First-principles data

Calculations on Si diffusion along the Σ3 (112)[1-10] symmetric tilt grain boundary in fcc Ir with PBEsol (remark: the same calculation in r2SCAN missed its lab check) yield an Em of the Si–vacancy complex on Ir sites, ∥ [11̄0] of 1.44 eV, an Em of the Si–vacancy complex on Ir sites, ∥ [111̄] of 1.39 eV and a Si interstitial(cy) migration barrier along [11̄0] of 1.64 eV.